First-principles data

## Al1 Ga1 S1 Se1 Te1 [P1, no. 1]
SCAN+rVV10 results
ΔE$_f$: -0.71 eV/atom

## Al1 Ta2 Zr3 [Cmmm, no. 65]
DFT (r2SCAN) results
ΔE$_f$: -0.04 eV/atom

## cubic BaF$_2$ [Fm$\bar{3}$m, no. 225], initial structure: C2/m
DFT-PBEsol results
compression modulus: 62 GPa
measured: bulk modulus = 57 GPa (cubic, 293 K, polycrystal average from single-crystal data)

## ordered GaAs$_{0.5}$Sb$_{0.5}$ [Cm, no. 8]
DFT (r2SCAN) results
mean atomic volume: 25.7 Å3/atom